PtBe8Ge7As16 (space group I-4), (112) surface by r2SCAN meta-GGA → specific surface energy 1.0 J/m²
Nb3TeBr3Cl4(01-12) surface (space group P3m1) by r2SCAN+rVV10 (remark: may be polar) → specific surface energy 0.3 J/m²